According to r2SCAN+rVV10, zirconium trialuminide (001) deposited on zinc tin arsenide (110) (remark: this method failed a lab check: work of separation) has a work of separation of 1.67 J/m^2.